Simulation summary

crystal & case & method & remark & electronic contribution to the mean static polarizability [Å^3] \\
\hline
gaseous AlMe(OMe)2 & name: dimethoxo(methyl)aluminium & ωB97M-V without VV10//ωB97X-D3(BJ) & not checked against measurements & 10.5 \\
gaseous SiCl3(OtBu) & name: (tert-butoxy)trichlorosilane & ωB97M-V without VV10//ωB97X-D3(BJ) & not checked against measurements & 17.2 \\
gaseous SiH2Ph & name: dihydrido(phenyl)silicon & ωB97M-V without VV10//ωB97X-D3(BJ) & not checked against measurements & 15.8 \\
gaseous Ga(NCO)2 & name: bis(isocyanato)gallium & ωB97M-V without VV10//ωB97X-D3(BJ) & not checked against measurements & 11.5 \\
gaseous Mn(MeCp) & name: (methylcyclopentadienyl)manganese & ωB97M-V without VV10//ωB97X-D3(BJ) & not checked against measurements & 16.4 \\
gaseous NiCl2(NHMe2) & name: dichloro(dimethylamine)nickel & ωB97M-V without VV10//ωB97X-D3(BJ) & not checked against measurements & 13.5 \\
gaseous SeO2(OH)2 & name: dihydroxodioxoselenium & ωB97M-V without VV10//ωB97X-D3(BJ) & not checked against measurements & 6.48 \\
gaseous Mg(NH2)(OtBu) & name: amido(tert-butoxo)magnesium & ωB97M-V without VV10//ωB97X-D3(BJ) & not checked against measurements & 13.0 \\
gaseous RuO2Cl2 & name: dichlorodioxoruthenium & ωB97M-V without VV10//ωB97X-D3(BJ) & not checked against measurements & 10.7 \\
gaseous AsH2 & name: arsenic dihydride & ωB97M-V without VV10//ωB97X-D3(BJ) & not checked against measurements & 5.17 \\
gaseous SeF6 & name: selenium hexafluoride & ωB97M-V without VV10//ωB97X-D3(BJ) & not checked against measurements & 5.31 \\
gaseous V(vinyl)Cl3 & name: trichloro(vinyl)vanadium & ωB97M-V without VV10//ωB97X-D3(BJ) & not checked against measurements & 16.3 \\
gaseous LuI2 & name: lutetium diiodide & ωB97M-V without VV10//ωB97X-D3(BJ) & not checked against measurements & 19.8 \\
gaseous SnH2(NH2)2 & name: diamidodihydridotin & ωB97M-V without VV10//ωB97X-D3(BJ) & not checked against measurements & 8.84 \\
gaseous Sn(OH)(OiPr) & name: hydroxo(isopropoxo)tin & ωB97M-V without VV10//ωB97X-D3(BJ) & not checked against measurements & 13.2 \\
gaseous MnCl(CO)2 & name: dicarbonylchloromanganese & ωB97M-V without VV10//ωB97X-D3(BJ) & not checked against measurements & 12.8 \\